DFT results

## B1 Cd1 Li1 N2 [I-4m2]
AM05+U results
bulk modulus: 79 GPa

## C10H16N2O3Se4 [C2/c]
rVV10 results
remark: without LO-TO splitting
top optical phonon: 3134 cm⁻¹